Computed values

MoWN₂ (P3m1) was studied in DFT (LDA), where its DOS within ~0.4 eV of EF equals 0.398 states/eV per atom.

Within revPBE, a neutral B vacancy in MoB4 (Immm) (40-atom cell) is found to have a DOS within ~0.4 eV of EF of 0.187 states/eV per atom.

Within DFT (PBEsol), a neutral niobium monovacancy (VNb) in NbSiC₂ (P6₃mc) (32-atom host supercell) is found to have a DOS within ~0.4 eV of EF of 0.324 states/eV per atom.

Within PBE+D3(BJ), a neutral S-on-Se antisite in MoReS3Se (P3m1) (24-atom cell) (remark: doubtful: the cells may differ in a second way, such as a distortion that only some of them made, so their differences needn't come from the stated change) is found to have a DOS within ~0.4 eV of EF of 0.248 states/eV per atom.

Within DFT (PBEsol), a neutral zirconium-on-hafnium antisite (ZrHf) in Zr₄Hf (P-6m2) (40-atom host supercell) is found to have a DOS within ~0.4 eV of EF of 1.121 states/eV per atom.

Within DFT (LDA), Ni₂FeMn (P4/mmm) (remark: doubtful: it relaxed to a cell whose proportions differ from the given one's by over 8%) is found to have a DOS within ~0.4 eV of EF of 1.155 states/eV per atom, an electron spin polarization in an energy window around EF of 19.68 % and a highest spin moment of any atom of 2.658 Bohr magnetons.

Phosphorus replacing oxygen (PO) (4-fold site) in NbSrO₃ (C2/m) (1/18 substitution) was studied in rev-vdW-DF2, where its DOS within ~0.4 eV of EF equals 0.241 states/eV per atom.

Within RPBE, Hf substituting for Nb (site 5 of 6) in Nb2AsP (Cm) (5.56% Hf) is found to have a DOS within ~0.4 eV of EF of 0.304 states/eV per atom.

Within rVV10, W₃SnS₄Se₄ (P-6m2) is found to have a DOS within ~0.4 eV of EF of 0.248 states/eV per atom and a frequency of the highest optical mode at Γ in the computed cell of 403.4 cm^-1.

P substituting for B (10-fold site) in Fe2Ni2B3 (C2/c) (16.7% P) was studied in DFT (LDA) (remark: doubtful: the average over energy may be far from the value at the Fermi level itself, and can even change the other way), where its DOS within ~0.4 eV of EF equals 0.718 states/eV per atom.

Antimony replacing sulfur (SbS) (next to 3 Sn) in Sn₃MoS₈ (R-3m) (1/16 substitution) was studied in DFT (PBE) (remark: doubtful: the average over energy may be far from the value at the Fermi level itself, and can even change the other way), where its DOS within ~0.4 eV of EF equals 0.367 states/eV per atom.

PbSnSi₆C₄Ge₄ (Pm) was studied in DFT (PBE), where its DOS within ~0.4 eV of EF equals 0.285 states/eV per atom.